[DFT (r2SCAN)] Zn-doped GaP (F-43m, 3.9×10²⁰ cm⁻³, 1.56% of Ga sites substituted), periodic dopants in the neutral charge state, lattice vectors of the r2SCAN-relaxed undoped host, spin-orbit effects omitted (remark: the same calculation in HSE06 missed its lab check): optical effective mass of the undoped host at the same hole concentration in the rigid-band approximation = 0.440 m_0, unscreened plasmon energy of the undoped host at matched hole density in the rigid-band approximation (RBA) = 1.10 eV
[LAK on r²SCAN geometries] Ge-doped AlP (F-43m, 7.6×10²⁰ cm⁻³, 3.12% of Al sites substituted), periodic dopants in the neutral charge state, lattice vectors of the r2SCAN-relaxed undoped host, spin-orbit effects omitted (remark: the same calculation in HSE06 missed its lab check; dopant states pin the Fermi level, so the carrier count is an estimate): optical effective mass m*_opt from rigidly filling the undoped host's conduction band with as many electrons = 0.390 m_0, unscreened plasma energy E_p for an equal density of conduction electrons in the frozen band structure of the undoped crystal = 0.803 eV
[DFT (r2SCAN)] 1.4×10²¹ cm⁻³ Zn-doped InAlP2 (P-4m2 host, In-site dopant fraction 12.5%), ordered alloy, neutral dopants in a periodic supercell, undoped r2SCAN lattice parameters, without SOC (remark: the same calculation in HSE06 missed its lab check): optical effective mass of the undoped host at the same hole concentration in the rigid-band approximation = 0.694 m_0, unscreened plasmon energy of the undoped host at matched hole density in the rigid-band approximation (RBA) = 1.64 eV
[LAK on r²SCAN geometries] α-Ga2O3:Sn (R-3c) with Sn_Ga on 6.25% of Ga sites, 2.6×10²¹ cm⁻³, periodic dopants in the neutral charge state, lattice vectors of the r2SCAN-relaxed undoped host, spin-orbit effects omitted (remark: the same calculation in HSE06 missed its lab check): optical effective mass m*_opt from rigidly filling the undoped host's conduction band with as many electrons = 0.533 m_0, unscreened plasma energy E_p for an equal density of conduction electrons in the frozen band structure of the undoped crystal = 2.59 eV
[TASK on r²SCAN geometries] V-doped SiGe (F-43m, 6.25% of Si sites substituted, 1.5×10²¹ cm⁻³), ordered alloy, neutral dopants in a periodic supercell, undoped r2SCAN lattice parameters, without SOC (remark: the same calculation in HSE06 missed its lab check): optical effective mass of the undoped host at the same hole concentration in the rigid-band approximation = 0.321 m_0, unscreened plasmon energy of the undoped host at matched hole density in the rigid-band approximation (RBA) = 2.51 eV
[TASK on r²SCAN+rVV10 geometries] 2H-WS2 (P63/mmc) with V on 3.12% of the W sites (5.7×10²⁰ cm⁻³), bulk layered crystal, periodic array of neutral dopants, at the undoped r2SCAN+rVV10 lattice, no spin-orbit coupling (remark: the same calculation in HSE06 missed its lab check): optical effective mass of the undoped host at the same hole concentration in the rigid-band approximation = 0.740 m_0, unscreened plasmon energy of the undoped host at matched hole density in the rigid-band approximation (RBA) = 1.04 eV